Calculated properties

crystal & symmetry & system & theory & remark & result \\
\hline
In$_6$P$_5$As & C2, no. 5 & - & r²SCAN-L & - & direction-averaged hole mass m$_h$ (harmonic mean) 0.137 m_0 \\
Ca4CuAg3Te4F4 & I-42m & - & LAK & doubtful & direction-averaged hole mass m$_h$ (harmonic mean) 0.565 m_0 \\
Ge$_2$HfTiO$_6$ & R3m, no. 160 & - & r2SCAN meta-GGA & - & direction-averaged hole mass m$_h$ (harmonic mean) 1.630 m_0 \\
ScSbTe3 & Pnma & - & BEEF-vdW & - & direction-averaged hole mass m$_h$ (harmonic mean) 0.795 m_0 \\
InAl$_3$SbAs$_3$ & P1, no. 1 & - & DFT (PBEsol) & - & direction-averaged hole mass m$_h$ (harmonic mean) 0.163 m_0; alloy formation enthalpy from the Cm parent compounds InAl$_3$Sb$_4$ and InAl$_3$As$_4$ 19.43 meV/atom \\
Na$_2$ZrCl$_6$ (sodium hexachlorozirconate) & R$\bar{3}$, no. 148 & 2D form, 3 layers & MS-PBEl & - & direction-averaged hole mass m$_h$ (harmonic mean) 8.161 m_0 \\
CsRbLi2Br4 & Imm2 & - & PBEsol+D3 & doubtful & direction-averaged hole mass m$_h$ (harmonic mean) 1.091 m_0 \\
CsInVCl6 & P312 & - & DFT (PBEsol) & not the ground state; doubtful & direction-averaged hole mass m$_h$ (harmonic mean) 5.442 m_0 \\
Cs$_2$CuAuCl$_6$ & I4/mmm, no. 139 & - & MS0 & - & direction-averaged hole mass m$_h$ (harmonic mean) 0.559 m_0 \\
Cs3RbTl2Cl10 & Pmm2 & - & DFT (PBEsol) & doubtful & direction-averaged hole mass m$_h$ (harmonic mean) 1.893 m_0 \\
Ag$_4$Hg$_2$Sn$_2$SOTe$_6$ & Cm, no. 8 & - & r2SCAN meta-GGA & doubtful: the gap is so narrow that the bands may be inverted & direction-averaged hole mass m$_h$ (harmonic mean) 0.280 m_0 \\
Rb$_2$ZrCl$_4$Br$_2$ & C2/m, no. 12 & - & HSEsol & doubtful & direction-averaged hole mass m$_h$ (harmonic mean) 2.795 m_0 \\
Mg$_2$Cd$_3$SSe$_4$ & R3m, no. 160 & - & DFT-LDA & - & direction-averaged hole mass m$_h$ (harmonic mean) 0.324 m_0 \\
PbMn2Br6 & C2/m & - & rVV10 & doubtful & direction-averaged hole mass m$_h$ (harmonic mean) 1.352 m_0 \\
Zn2Si2PSbAs2 & C2 & - & DFT (PBEsol) & - & direction-averaged hole mass m$_h$ (harmonic mean) 0.152 m_0; G$_{VRH}$ 42.66 GPa; Young's modulus E in the Hill approximation 107.2 GPa; maximum zone-centre vibrational frequency of the computational cell 449.0 1/cm; alloy formation enthalpy from the C2 parent compounds Zn$_2$Si$_2$PAs$_3$ and Zn$_2$Si$_2$PSb$_3$ 8.899 meV/atom; Poisson's ratio (Hill) 0.256 \\
Sr$_2$CaPbSe$_4$ & P2/m, no. 10 & - & DFT (PBEsol) & - & direction-averaged hole mass m$_h$ (harmonic mean) 0.608 m_0; G$_{VRH}$ 29.03 GPa; Young's modulus E in the Hill approximation 72.71 GPa; Poisson's ratio (Hill) 0.252; polycrystalline P-wave velocity 4.037 km s⁻¹; polycrystalline shear wave velocity 2.324 km s⁻¹ \\
Li$_3$Lu$_3$Se$_5$S & Cm, no. 8 & - & DFT (PBEsol) & - & direction-averaged hole mass m$_h$ (harmonic mean) 0.628 m_0; G$_{VRH}$ 31.66 GPa; Young's modulus E in the Hill approximation 77.91 GPa; maximum zone-centre vibrational frequency of the computational cell 268.4 1/cm; alloy formation enthalpy from the R$\bar{3}$m parent compounds LiLuS$_2$ and LiLuSe$_2$ 3.196 meV/atom; Poisson's ratio (Hill) 0.230 \\
SnHgSe$_2$ & R3m, no. 160 & 2D form, 1 layer & rVV10 & - & direction-averaged hole mass m$_h$ (harmonic mean) 0.138 m_0 \\
Hf2ZrSiC4 & P3m1 & - & DFT (PBEsol) & - & direction-averaged hole mass m$_h$ (harmonic mean) 0.927 m_0; G$_{VRH}$ 50.81 GPa; Young's modulus E in the Hill approximation 138.1 GPa; elastic stiffness constant C$_{11}$ 243.2 GPa; elastic stiffness constant C$_{12}$ 126.2 GPa \\
GaAl$_4$N$_5$ & I4/m, no. 87 & - & vdW-DF3-opt2 & doubtful & direction-averaged hole mass m$_h$ (harmonic mean) 0.596 m_0 \\
MgZnHfO$_4$ & Cm, no. 8 & - & MS-B86bl & - & direction-averaged hole mass m$_h$ (harmonic mean) 1.140 m_0; alloy formation enthalpy from the C2/m parent compounds Zn$_2$HfO$_4$ and Mg$_2$HfO$_4$ 1.795 meV/atom \\
SnSi$_3$Se$_8$ & C2, no. 5 & - & DFT (PBEsol) & - & direction-averaged hole mass m$_h$ (harmonic mean) 0.514 m_0; G$_{VRH}$ 12.29 GPa; Young's modulus E in the Hill approximation 30.53 GPa; maximum zone-centre vibrational frequency of the computational cell 445.5 1/cm; Poisson's ratio (Hill) 0.242; polycrystalline P-wave velocity 2.898 km s⁻¹ \\
Zn3Se2Te & P31m & - & DFT (PBEsol) & - & direction-averaged hole mass m$_h$ (harmonic mean) 0.232 m_0 \\
BaSrNi$_2$O$_6$ & P$\bar{6}$m2, no. 187 & - & DFT (PBEsol) & doubtful & direction-averaged hole mass m$_h$ (harmonic mean) 4.817 m_0 \\
BeHg$_2$Te$_3$ & Cmc2$_1$, no. 36 & - & GAM & - & direction-averaged hole mass m$_h$ (harmonic mean) 0.134 m_0 \\
ZnScAlSnN$_4$ & Pm, no. 6 & - & LAK & - & direction-averaged hole mass m$_h$ (harmonic mean) 0.592 m_0 \\
Nb3VO10 & Pm & - & r²SCAN+rVV10 & doubtful & direction-averaged hole mass m$_h$ (harmonic mean) 3.431 m_0 \\
Al$_4$GaP$_2$As$_3$ & Cm, no. 8 & - & DFT (PBEsol) & - & direction-averaged hole mass m$_h$ (harmonic mean) 0.357 m_0; alloy formation enthalpy from the Imm2 parent compounds Al$_5$P$_2$As$_3$ and Ga$_5$P$_2$As$_3$ 0.53 meV/atom \\
InGaCrAlO$_6$ & R3, no. 146 & - & OFR2 & - & direction-averaged hole mass m$_h$ (harmonic mean) 3.938 m_0; maximum site-projected spin moment 2.794 μ_B; alloy formation enthalpy from the R3 parent compounds In$_2$CrAlO$_6$ and Ga$_2$CrAlO$_6$ 15.77 meV/atom \\
Ca$_5$MgSe$_6$ & P$\bar{6}$2m, no. 189 & - & BLYP & - & direction-averaged hole mass m$_h$ (harmonic mean) 0.426 m_0 \\
BaSrBi$_4$O$_8$ & Cm, no. 8 & - & DFT-LDA & doubtful & direction-averaged hole mass m$_h$ (harmonic mean) 2.304 m_0 \\
CsAcSSe & R3m, no. 160 & - & sX-LDA & doubtful & direction-averaged hole mass m$_h$ (harmonic mean) 0.913 m_0 \\